vdW-DF2 gives WOCl₄ on the bare ruthenium (0001) surface (coverage 0.99 per nm², reacted: split into WOCl3 (on Ru) and Cl (on Ru), 1 W-Cl bond opened) a shortest bond from adsorbate W to surface Ru of 2.45 Å.
r2SCAN+rVV10 predicts that WF₆/RuAl(110), clean surface (non-dissociative adsorption, θ = 1.00 nm⁻²) (remark: partly dissociated, with a bond stretched by over 18%; at best metastable, as a reacted form is lower in r2SCAN+rVV10) has a shortest bond from adsorbate W to surface Ru of 2.33 Å, a shortest bond from adsorbate F to surface Ru of 2.28 Å, a shortest bond from adsorbate F to surface Al of 1.86 Å and a largest change in W-F bond length on adsorption of 0.340 Å.